Formula, Functional, Result
orthorhombic TiLa2O5, r2SCAN, work of adhesion to Pd(001) by r2SCAN 0.83 J/m²; energy of the interface with Pd(001) by r2SCAN 1.58 J/m²; wetting ratio with Pd(001) by r2SCAN 0.24
La (0001) (P63/mmc)/Pd7Se2 (100) (P21/c) junction, r2SCAN+rVV10, shortest distance across 2.66 Å; contact potential -1.46 eV